Simulation summary

## BaGa2In in Pnma, no. 62
r2SCAN results
absorption cross section per unit volume of a small sphere in water from 400 to 700 nm: 14 μm²/μm³
absorption cross section per unit volume of a small sphere in water from 700 to 1350 nm: 4.4 μm²/μm³